r2SCAN predicts that the fcc Cu Σ27(115)[1-10] symmetric tilt grain boundary with a solute H atom (one impurity atom per 1.00 nm²) (remark: not checked against measurements) has a free-surface segregation energy from an interstitial site in bulk Cu (negative if bound) (solute at its most stable site on either fracture surface) of -0.79 eV.